| Compound | Space group | System | Theory | Remark | Result |
|---|---|---|---|---|---|
| HfB₂ | #191 | Be dopant on a B site (Be(B)) | optB86b-vdW on r²SCAN geometries | not checked against measurements; may not be converged with the cell's size | solution energy of Be relative to bulk Be and bulk B 0.75 eV |
| NH₂/NH-terminated a-Si₃N₄ (4.3 NH₂ nm⁻², 4.3 NH nm⁻²) | - | Cl atom (bonded to Ta; accepting an H bond from N; one of 5 alike) of intact adsorbed TaCl5, adsorbate coverage of 0.86 per nm² | r²SCAN ΔSCF on r²SCAN+rVV10 geometries | not checked against measurements; one small patch, and a learned potential made the glass; the surface is metastable, as it has a lower form; a bond of the surface opens | ΔBE Cl 2p3/2 vs. gaseous TaCl₅ reference averaged over 5 Cl atoms bonded to Ta -3.41 eV; initial-state contribution to the Cl 2p3/2 core-level shift relative to Cl bonded to Ta in gaseous TaCl₅, a mean over 5 such atoms -2.44 eV; final-state (screening) contribution to the Cl 2p3/2 binding-energy shift relative to Cl bonded to Ta in gaseous TaCl₅, averaged over 5 such atoms -0.97 eV |
| H/Si(100)-(2×1) at 1 ML coverage (one H on each dimerized Si) | - | band of the Mo-N stretch of N bonded to two C and Mo (mixed with the skeletal bend at Mo bonded to three N and Si; symmetric N-C stretch of CH3 bonded to N; one mode per cell) at the reacting site after the step Si-H* + Mo(NtBu)2(NMe2)2 → Si-Mo(NtBu)2(NMe2)* + HNMe2, in-plane cell area of 1.2 nm² | r²SCAN+rVV10 | the product may have lower forms | average interatomic distance in the bonds that stretch 1.950 angstrom; Cartesian interatomic force constant along the bond 19.8 eV/Å²; proportion of the band due to the named motion 33 % |
| AlTi | #123 | L1₀ lattice, sheared in the [11̄0] direction on the (111) plane, remaining stresses relaxed | r2SCAN | run without spin, though a magnetic state lies lower at the highest stress | frequency of the softest non-translational phonon mode in a small supercell under 21% shear strain (negative values denote imaginary modes) -0.33 THz |
| wurtzite ZnO | #186 | N dopant on an O site next to a Li dopant on a Zn site (N(O)–Li(Zn)), charge -1, spin 1/2, about C3v symmetry, nucleus: Zn with 1 N at 1.93 Å and 3 O at 1.98 to 2.02 Å, 1.93 Å from the atom with the most spin, mean of 3 alike | PBEsol on HSE06 geometries | the isotropic part lacks core polarization | isotropic part of the zinc-67 hyperfine coupling -23.7 MHz; axial hyperfine parameter b(⁶⁷Zn) (where A∥ = a + 2b) -3.32 MHz |
| ZnMgO₂ | #26 | Pt dopant on a Zn site (Pt(Zn)), alloy with ordered site occupancies | HSE06 | - | 300 K emission peak width (FWHM) for capture of a VBM hole by the 0 charge state 0.73 eV |
| layered hexagonal (held flat) AlN with Be on 25% of the cation sites and Sn on 25% of the cation sites | - | stress-free, one quasi-random Al24Be12Sn12N48 cell | HSE06 on r²SCAN+rVV10 geometries | not checked against measurements | VBO vs. wurtzite phase, anion-site alignment 1.39 eV; CBM relative to wurtzite CBM (aligned at the anions) 0.11 eV |
| freestanding HfO₂ membrane with (100) faces and 6 cation layers, derived from the polar oIII polymorph (Pca2_1) | - | bulk P along [001], H₂O surface density of 1 per 25 Å² on each of the two faces | r²SCAN+rVV10 | not checked against measurements; the bare film is only metastable; sensitive to the arrangement of H | ΔIP vs. bare film (bulk VBM reference, mean of both surfaces) -0.81 eV |